Simulation summary

formula & symmetry & case & method & remark & result \\
\hline
(100) BaScSi surface & P4/nmm, #129 & 4.8 Å film & MGGAC & - & electron work function 2.76 eV \\
ZrNbAlC & P63mc & Ga substituting for Al, 1 in 8 & r2SCAN+SOC & - & energy of substitution -0.15 eV \\
HfCo4As2 & P42/mnm, #136 & substitutional Sn impurity at the As site, 1 in 8 & MACE-MPA-0 (machine-learned potential) & - & energy of substitution 1.55 eV \\
TiAuZnAl & P2/m, #10 & - & PET-OMAD-S (machine-learned potential) & - & GH 51.80 GPa; isotropic Young's modulus in the Voigt–Reuss–Hill (VRH) scheme 136.3 GPa; Voigt-Reuss-Hill Poisson ratio ν_VRH 0.315; polycrystalline longitudinal sound velocity 4.588 km/s; vt (polycrystal) 2.383 km/s; θD from elastic constants 319.5 K \\
Hf3TaSe8 & P2/m, #10 & - & rev-vdW-DF2 & - & mean atomic volume 24.1 Å³/atom \\
(110) chalcopyrite AgInSe2 surface & - & 8.6 Å film & GGA-PBEsol & - & electron affinity 4.55 eV \\
LaBi2Sb2 & Cmcm, #63 & - & DFT-LDA & - & mean atomic volume 29.2 Å³/atom \\
K2AuAgO4 & Amm2, #38 & - & GGA-PBEsol & without LO-TO splitting & highest Γ-point phonon frequency 594 cm^-1 \\